Ge₃Si (P6₃mc, No. 186) (strained +1.5% in shear between [0001] and [11̄00]) was studied in PBE0, where its calculated bandgap equals 1.48 eV.
ZnIn₂Se₄ (Aem2, No. 39) ((001) biaxial strain, ε = -2.4%) was studied in SCAN, where its electron band mass equals 0.13 m_e.
HfZrN₂ (P6̄m2, No. 187) (ε = +3.6% along [0001], all other strain components zero) was studied in PET-MAD-S 1.6 (machine-learned potential), where its strain energy Es equals 24.01 meV/atom and its uniaxial normal stress (compression negative) equals 17.84 GPa.
FeCo₂Pt (Fm3̄m, No. 225) was studied in PET-OMat-S (machine-learned potential) (remark: doubtful: the cell is unstable against strain in DFT), where its elastic stiffness coefficient c11 equals 152.2 GPa, its elastic stiffness coefficient c12 equals 195.0 GPa and its elastic stiffness coefficient c44 equals 85.81 GPa.
brownmillerite Sr₂In₂O₅ (Ima2, No. 46) (ε = +1.6% along [100], all other strain components zero) was studied in TPSS, where its calculated bandgap equals 1.07 eV.
TiNb2N3 (P-3m1) was studied in GGA-PBEsol, where its average volume per atom equals 10.1 A^3/atom.
Within SevenNet-0 (machine-learned potential), YPt2AlP (P4/nmm) is found to have a ΔHf of -1.00 eV atom⁻¹.
Fe₂CO (R3̄m, No. 166) (spin-polarized, FM) was studied in r²SCAN, where its net magnetization equals 1.04 μB/atom.
Cd₃Zn₃S₄Se₂ (P3m1, No. 156) (under biaxial strain of -3% in the (0001) plane, other dimensions fixed) was studied in HSE06@PBE, where its calculated minimum direct energy gap equals 1.537 eV.
GeSb₂S₄ (R3m, No. 160) was studied in rVV10, where its elastic stiffness coefficient c33 equals 42.90 GPa, its elastic stiffness coefficient c44 equals 24.69 GPa and its Poisson's ratio (Hill) equals 0.256.
Within mBJ, GaAl₆P₇ (Cm, No. 8) ((010) biaxial strain, ε = -3%) is found to have a calculated bandgap of 1.89 eV.
Within PET-OMat-S (machine-learned potential), RbAu₄Ga₆ (P6̄m2, No. 187) is found to have an average volume per atom of 20.4 A^3/atom.
Li2VOF5 (P31) was studied in r²SCAN, where its maximum spin magnetic moment on a single atom equals 0.000 μ_B.
Within DFT-LDA, NiHf₂ (Fm3̄m, No. 225) (remark: without LO-TO splitting) is found to have a highest phonon wavenumber at q = 0 (without LO–TO splitting) of 192 cm^-1.
Within MACE-MPA-0 (machine-learned potential), CuPt-ordered In2AsSb (R3m) is found to have a ΔHf of -0.16 eV atom⁻¹.
ScInO₃ (R3c, No. 161) (P = 3 GPa) was studied in GGA-PBEsol (remark: without LO-TO splitting), where its highest phonon wavenumber at q = 0 (without LO–TO splitting) equals 639 cm^-1.
Nb₃VO₈ (C222, No. 21) was studied in BLYP, where its mean density of states in a window of roughly ±0.4 eV centred on EF equals 0.302 states/eV per atom, its spin polarization near EF equals -15.95 % and its maximum spin magnetic moment on a single atom equals 0.728 μ_B.
Within GGA-PBEsol, a freestanding sheet of ZrVSe₂Te₂ is found to have a net magnetization of 0.22 μB/atom.
anatase TiO₂ (I4₁/amd, No. 141) (-2.4% strain applied along the [001] axis) was studied in rev-vdW-DF2, where its lowest zone-centre optic mode frequency (negative when imaginary) equals 119.2 cm^-1.
Within HSE06@PBE, 2H-SiC (P63mc) is found to have a calculated minimum direct energy gap of 5.071 eV. Measurements on SiC (cubic, F-43m) find a smallest direct gap of 6.0 eV (300 K).
Within r²SCAN, a freestanding sheet of NbSe₂ (biaxially strained in plane by -0.75%) is found to have a calculated bandgap of 0.00 eV.
TiTaGe2Si2 (F222) was studied in TPSS, where its mean density of states in a window of roughly ±0.2 eV centred on EF equals 0.287 states/eV per atom.
SnWS4 (P2/m) was studied in rev-vdW-DF2, where its ΔHf equals -0.54 eV atom⁻¹.
LiCuPbN₂ (P4̄m2, No. 115) (P = 4 GPa) was studied in GGA-PBEsol (remark: doubtful), where its mean density of states in a window of roughly ±0.2 eV centred on EF equals 0.141 states/eV per atom.